β-trisilicon tetranitride (space group No. 176), Hf–P defect pair (Hf_{Si}–P_{Si}), net charge -1, C1 with pseudo-Cs symmetry by DFT-r2SCAN (remark: the structure may be metastable in r2SCAN) => minimum P-N bond distance at the defect site 1.620 Å, net integrated spin magnetization 0 Bohr magnetons